{"compound": "amorphous SiO2 with 4.1 OH per nm²", "system": "Hf atom (in Cl3Hf; bonded to 3 Cl, and to 2 O of the surface) of the adsorbed product of the step O-H* + HfCl4 → O-HfCl3* + HCl, coverage 0.69 per nm²", "method": "r2SCAN on r2SCAN+rVV10 geometries", "remark": "one small patch, and a learned potential made the glass; the surface is metastable, as it has a lower form; the product may have lower forms", "Bader charge on Hf in the ground state [e]": 2.47, "atoms-in-molecules (AIM) charge on Hf with the core vacancy present and its charge counted [e]": 2.52, "ΔN_Bader of the adsorbate (core-hole state minus ground state, overestimates charge transfer)": 0.30}
{"compound": "amorphous In-Zn mixed oxide with a molar In-to-Zn ratio of 1:3", "system": "O atom (neighbours Zn at 2.03 Å (which has 5 O), In at 2.04 Å (5 O), Zn at 2.05 Å (4 O), Zn at 2.11 Å (4 O); 2.87 Å from the defect) at interstitial H (charge -1; as H on metal; nearest metals Zn at 1.7 Å, Zn at 1.8 Å, In at 2.7 Å, Zn at 2.7 Å and Zn at 2.9 Å)", "method": "HSE06 ΔSCF on r2SCAN geometries", "remark": "not checked against measurements; a learned potential made the glass; usually not the lowest form at this charge; without the cell's charged background, about 0.2 eV higher per unit of positive charge", "O 1s core-level binding energy shift relative to the O average in the defect-free film [eV]": 0.15}